First-principles data

With PBE+D3(BJ), we obtain for Hf substituting for Zr in ZrMoS4 in Pmmn (1 in 4) a N(E) within ~0.4 eV of EF of 0.555 states/eV per atom.
With GGA-PBEsol, we obtain for antimony at the tin position (Sb_Sn) (site 2 of 2) in trigonal SnGe₂ in #156 (1 in 8) a N(E) within ~0.4 eV of EF of 0.151 states/eV per atom.
Calculations on cubic Ge₇C in #215 with GFN1-xTB (tight binding) yield a N(E) within ~0.4 eV of EF of 0.134 states/eV per atom, a Hill shear modulus of 36.23 GPa, a polycrystalline Young's modulus (Hill) of 94.99 GPa, a highest phonon frequency at q = 0 for the cell used in the calculation of 310.7 cm⁻¹, a mixing energy relative to C and Ge in the Fd-3m structure of 429.0 meV/atom and a Voigt-Reuss-Hill Poisson ratio ν_VRH of 0.311.
Calculations on pyrite-type PdSe₂ with LDA yield a N(E) within ~0.4 eV of EF of 0.579 states/eV per atom.